Computed values

compound	case	functional	remark	min. harmonic freq. in the band [cm^-1]	harmonic frequency ω of the band's highest-frequency mode [cm^-1]
Ru(0001) (clean)	band of the rock of CH3 bonded to C (4 modes per cell) at the reacting site after the step ZnEt* → Zn* + Et* (earlier: ZnEt2 dissociates at its bond to Et), A_cell = 1.0 nm²	r2SCAN+rVV10	such values missed their lab check in r2SCAN+rVV10; the product may have lower forms	989	1000